Simulation summary

compound; space group; system; functional; remark; result
Sn₃TeSe₅; R3; +1.5% (0001) biaxial strain; rVV10; without LO-TO splitting; highest zone-center phonon frequency 201 cm-1
Cu₂WTi₃; P4/mmm; -; DFT (PBEsol); -; formation energy -0.06 eV/atom
lonsdaleite-type tin; -; -1.5% (0001) biaxial strain; MACE-MPA-0 (machine-learned potential); -; lowest optical phonon at the zone centre (negative if imaginary) 32.81 cm⁻¹
half-Heusler HfIrSb; F-43m; -; HSE06 hybrid DFT; -; "calculated smallest direct gap 1.848 eV; hole mass (harmonic mean over directions) 0.296 m_e; shear modulus (Hill average) 85.03 GPa; Young's modulus (Hill average) 219.8 GPa; elastic constant C11 280.3 GPa; elastic constant C12 124.4 GPa"
Lu₃N₂; P-3m1; same cell size and shape as Sc₃N₂; r2SCAN meta-GGA; -; calculated band gap 0.00 eV
Sc₃In₂N₅; C2/m; -; LC-ωPBE; without LO-TO splitting; highest zone-center phonon frequency 646 cm-1
TiPtNi2; Cmcm; -; SevenNet-0 (machine-learned potential); -; lowest optical phonon at the zone centre (negative if imaginary) 72.05 cm⁻¹
Ru₄ZrMg; F-43m; +2% (001) biaxial strain; r2SCAN meta-GGA; -; volume 16.1 Å³/atom
Cd₄MgS₅; R3m; -; DFT (PBEsol); -; bulk modulus 60 GPa
SnSi₂O₆; Ima2; -; DFT (PBEsol); -; lowest optical phonon at the zone centre (negative if imaginary) -60.26 cm⁻¹
Na2TlInBr4; P2/m; -1.5% uniaxial strain along [100]; r2SCAN meta-GGA; -; lowest optical phonon at the zone centre (negative if imaginary) 25.93 cm⁻¹
SnAu₂; I4/mmm; -; r2SCAN meta-GGA; -; "density of states within about 0.2 eV of the Fermi level 0.306 states/eV per atom; Drude plasma energy (mean over directions) 7.478 eV; Drude plasma energy (in the basal plane) 7.993 eV; Drude plasma energy (along c) 6.321 eV; resistivity times mean free path, ρλ (mean over directions) 11.33 10⁻¹⁶ Ω m²; resistivity times mean free path, ρλ (in the basal plane) 10.13 10⁻¹⁶ Ω m²"
AlGaTeS₂; Cmc2₁; -; DFT-LDA; -; volume 22.0 Å³/atom
GaIn₅Sb₆; P31m; -; DFT (PBEsol); -; "lowest optical phonon at the zone centre (negative if imaginary) 29.36 cm⁻¹; mean lattice thermal conductivity at 300 K 8.023 W/(m K); lattice thermal conductivity across the c axis at 300 K 7.824 W/(m K); lattice thermal conductivity along the c axis at 300 K 8.420 W/(m K); mean lattice thermal conductivity at 300 K with a single isotope of each element 8.057 W/(m K)"
CuAgAl2C2O2Cl8; P1; -; r2SCAN+D3(BJ); -; "highest zone-centre vibration of the computed cell 2199 cm⁻¹; energy of mixing from CuAlCOCl4 and AgAlCOCl4 in the P-1 structure 3.683 meV/atom"
BiSbO₃; Pna2₁; -; DFT (PBEsol); -; volume 17.1 Å³/atom
AlV₂O; P6₃/mmc; -; r2SCAN meta-GGA; -; density of states within about 0.2 eV of the Fermi level 0.718 states/eV per atom
SnNiSb; F-43m; -; DFT (PBEsol); -; calculated band gap 0.00 eV
Ga₂Au₂SeTe₃; C2; -; r2SCAN meta-GGA; without LO-TO splitting; highest zone-center phonon frequency 215 cm-1
ZnCs₂F₅; P4/mmm; +1% (001) biaxial strain; MACE-MPA-0 (machine-learned potential); -; volume 25.2 Å³/atom
NiBaAs₂; Cmcm; -; r2SCAN meta-GGA; without LO-TO splitting; highest zone-center phonon frequency 211 cm-1
ZnZrMg; P4/nmm; +3.6% (001) biaxial strain; BEEF-vdW; -; "density of states within about 0.2 eV of the Fermi level 0.746 states/eV per atom; energy relative to the unstrained cell 10.34 meV/atom; mean in-plane stress, positive in tension 0.403 GPa"
Al₂GaN₃; P-3m1; [0001]–[1-100] shear strain: +1.2%; DFT-LDA; -; "energy relative to the unstrained cell 0.724 meV/atom; shear stress 2.253 GPa"
HgAlSBr; P3m1; on the lattice of HgAlSCl; DFT-LDA; -; calculated band gap 1.03 eV
W; Pm-3n; +0.5% uniaxial strain along [110]; MACE-MPA-0 (machine-learned potential); without LO-TO splitting; highest zone-center phonon frequency 185 cm-1
Nb₄V; C2/m; -; r2SCAN+SOC; -; calculated band gap 0.00 eV
NiZrO3; R-3; +0.5% biaxial strain in the (10-10) plane; DFT (PBEsol); -; "largest spin moment on one atom 1.560 μB; energy relative to the unstrained cell 0.367 meV/atom; mean in-plane stress, positive in tension 1.060 GPa"
WPd4; I4/m; -; r2SCAN meta-GGA; -; resistivity times mean free path, ρλ (along c) 10.39 10⁻¹⁶ Ω m²
Be₃HgS₃Se; R3m; uniaxial strain ε = -1% along [11-20]; HSE06 hybrid DFT; -; calculated smallest direct gap 2.164 eV
RuSi (ruthenium monosilicide); P4/nmm; same cell size and shape as PtSi; r2SCAN meta-GGA; -; "density of states within about 0.2 eV of the Fermi level 0.674 states/eV per atom; mean Fermi velocity 3.789 10⁵ m/s; spin polarisation near the Fermi level 16.85 %; largest spin moment on one atom 0.715 μB"
SrBa₂SeO₆; Fm-3m; -; r2SCANh; -; calculated band gap 4.25 eV
Sr₃BaTe₄; P4/mmm; -; TASK; -; mean electron effective mass 0.39 m_e